PET-OMat-S (machine-learned potential) run on Zr3Ta3Ir2 (R32) finished: GH = 60.81 GPa, E_Hill = 163.5 GPa, ω_max(Γ) of the simulation cell = 265.6 cm-1, Zr₃Ir–Ta₃Ir mixing energy (Pm-3n endmembers as reference) = 53.74 meV per atom, Hill-averaged Poisson ratio = 0.344, longitudinal sound velocity vl (polycrystalline) = 4.363 km/s
PET-OMAD-S (machine-learned potential) run on Sn₆SiGe₃ (R3m, #160) finished: GH = 21.75 GPa, E_Hill = 56.61 GPa, stiffness matrix element C11 = 80.28 GPa, stiffness matrix element C12 = 32.02 GPa, stiffness matrix element C13 = 28.52 GPa, stiffness matrix element C33 = 88.91 GPa
PET-MAD-S 1.6 (machine-learned potential) run on Ca₂Pd₂Sn₃Ge (Cm, #8) finished: GH = 27.44 GPa, E_Hill = 71.97 GPa, ω_max(Γ) of the simulation cell = 199.8 cm-1, CaPdSn₂–CaPdGe₂ mixing energy (Cmcm endmembers as reference) = 10.85 meV per atom, Hill-averaged Poisson ratio = 0.311, longitudinal sound velocity vl (polycrystalline) = 3.841 km/s
PBEsol run on Mg₂Hg₂Se₃S (Pm, #6) finished: GH = 14.87 GPa, E_Hill = 40.63 GPa, ω_max(Γ) of the simulation cell = 331.9 cm-1, MgHgSe₂–MgHgS₂ mixing energy (Pmn21 endmembers as reference) = 14.76 meV per atom, Hill-averaged Poisson ratio = 0.366, longitudinal sound velocity vl (polycrystalline) = 3.543 km/s
PET-OMat-S (machine-learned potential) run on In₈PAs₃Sb₄ (Pmm2, #25) finished: GH = 21.54 GPa, E_Hill = 55.36 GPa, Hill-averaged Poisson ratio = 0.285, calculated Vickers hardness (empirical relation) = 3.252 GPa
PBEsol run on Ti₃RhCo₈ (P2/m, #10) finished: GH = 113.8 GPa, E_Hill = 294.2 GPa, maximum site-projected spin moment = 0.262 μ_B, Hill-averaged Poisson ratio = 0.293, longitudinal sound velocity vl (polycrystalline) = 6.650 km/s, isotropic aggregate VS = 3.599 km/s
PET-OMAD-S (machine-learned potential) run on Y₅Sc₃As₈ (R-3m, #166) finished: GH = 50.78 GPa, E_Hill = 125.5 GPa, stiffness matrix element C11 = 142.4 GPa, stiffness matrix element C12 = 39.91 GPa, stiffness matrix element C13 = 54.69 GPa, stiffness matrix element C33 = 127.9 GPa
PET-OMat-S (machine-learned potential) run on CoCu₂ (P-6m2, #187) finished: GH = 58.58 GPa, E_Hill = 156.4 GPa, stiffness matrix element C11 = 258.8 GPa, stiffness matrix element C12 = 142.2 GPa, stiffness matrix element C13 = 86.30 GPa, stiffness matrix element C33 = 274.8 GPa
PET-MAD-S 1.6+D3(BJ) (machine-learned potential) run on Ga₄TeSe₂S (P2/m, #10) finished: GH = 18.92 GPa, E_Hill = 47.28 GPa, Hill-averaged Poisson ratio = 0.249
MACE-MPA-0 (machine-learned potential) run on chalcopyrite ZnGeP₂ finished: GH = 33.74 GPa, E_Hill = 88.00 GPa, stiffness matrix element C11 = 108.8 GPa, stiffness matrix element C12 = 57.94 GPa, stiffness matrix element C13 = 60.79 GPa, stiffness matrix element C33 = 98.14 GPa
GAM run on CaS₂ (Immm, #71) finished: GH = 14.92 GPa, E_Hill = 40.23 GPa, Hill-averaged Poisson ratio = 0.348, longitudinal sound velocity vl (polycrystalline) = 5.181 km/s, isotropic aggregate VS = 2.502 km/s, Debye temperature derived from elastic moduli = 289.5 K
PBEsol run on AgCuGa₂Se₄ (I-4, #82) finished: GH = 24.18 GPa, E_Hill = 64.58 GPa, stiffness matrix element C11 = 86.59 GPa, stiffness matrix element C12 = 55.72 GPa, stiffness matrix element C13 = 55.31 GPa, stiffness matrix element C33 = 84.03 GPa
EAM (force field) run on Fe₃Pt₂Ni (P4/mmm, #123) finished: GH = 37.22 GPa, E_Hill = 103.3 GPa, stiffness matrix element C11 = 271.5 GPa, stiffness matrix element C12 = 137.9 GPa, stiffness matrix element C13 = 176.8 GPa, stiffness matrix element C33 = 158.2 GPa
PET-OMat-S (machine-learned potential) run on MnFe₄Ni₁₅ (P4/mmm, #123) finished: GH = 94.40 GPa, E_Hill = 238.0 GPa, stiffness matrix element C11 = 240.6 GPa, stiffness matrix element C12 = 127.2 GPa, stiffness matrix element C13 = 128.3 GPa, stiffness matrix element C33 = 240.6 GPa
PET-OMAD-S (machine-learned potential) run on Cd₄LaLi (Pmma, #51) finished: GH = 11.90 GPa, E_Hill = 32.94 GPa, ω_max(Γ) of the simulation cell = 401.0 cm-1, Hill-averaged Poisson ratio = 0.384, longitudinal sound velocity vl (polycrystalline) = 2.928 km/s, isotropic aggregate VS = 1.270 km/s
SevenNet-l3i5 (machine-learned potential) run on RuNiGaAl (Pmmm, #47) finished: GH = 48.92 GPa, E_Hill = 134.4 GPa, Hill-averaged Poisson ratio = 0.374
PET-OMat-S (machine-learned potential) run on SrNi₂Mg₃ (P6/mmm, #191) finished: GH = 26.48 GPa, E_Hill = 67.40 GPa, stiffness matrix element C11 = 74.92 GPa, stiffness matrix element C12 = 28.62 GPa, stiffness matrix element C13 = 39.49 GPa, stiffness matrix element C33 = 82.37 GPa
PET-MAD-S 1.6+D3(BJ) (machine-learned potential) run on ZrSn₂S₄Se₂ (C2/m, #12) finished: GH = 20.11 GPa, E_Hill = 50.61 GPa, Hill-averaged Poisson ratio = 0.258
MACE-MPA-0 (machine-learned potential) run on Y₂CuAl₃ (Cm, #8) finished: GH = 44.68 GPa, E_Hill = 110.8 GPa, Hill-averaged Poisson ratio = 0.240, longitudinal sound velocity vl (polycrystalline) = 5.470 km/s, isotropic aggregate VS = 3.200 km/s, Debye temperature derived from elastic moduli = 386.4 K
MACE-MPA-0 (machine-learned potential) run on Fe₅Ni (C2/m, #12) (remark: not the ground state) finished: GH = 35.06 GPa, E_Hill = 94.85 GPa, Hill-averaged Poisson ratio = 0.353, longitudinal sound velocity vl (polycrystalline) = 4.364 km/s, isotropic aggregate VS = 2.081 km/s, Debye temperature derived from elastic moduli = 308.3 K
EAM (force field) run on Fe6Co2Pt (Immm) finished: GH = 80.78 GPa, E_Hill = 214.4 GPa, ω_max(Γ) of the simulation cell = 322.4 cm-1, Hill-averaged Poisson ratio = 0.327, longitudinal sound velocity vl (polycrystalline) = 5.494 km/s, isotropic aggregate VS = 2.784 km/s
MACE-MPA-0+D3(BJ) (machine-learned potential) run on Y3TaO7 (C2221) finished: GH = 81.82 GPa, E_Hill = 205.9 GPa, Hill-averaged Poisson ratio = 0.258, longitudinal sound velocity vl (polycrystalline) = 6.314 km/s, isotropic aggregate VS = 3.605 km/s, Debye temperature derived from elastic moduli = 501.9 K
PET-OMat-S (machine-learned potential) run on BaSr₃Zn₂ (P4mm, #99) finished: GH = 11.18 GPa, E_Hill = 27.11 GPa, stiffness matrix element C11 = 36.87 GPa, stiffness matrix element C12 = 6.86 GPa, stiffness matrix element C13 = 6.54 GPa, stiffness matrix element C33 = 28.87 GPa
PET-MAD-S 1.6 (machine-learned potential) run on Mg₆Se₂STe₃ (P31m, #157) finished: GH = 15.10 GPa, E_Hill = 40.45 GPa, ω_max(Γ) of the simulation cell = 330.2 cm-1, Mg₂SeTe–Mg₂STe mixing energy (P3m1 endmembers as reference) = -1.145 meV per atom, Hill-averaged Poisson ratio = 0.339, longitudinal sound velocity vl (polycrystalline) = 4.267 km/s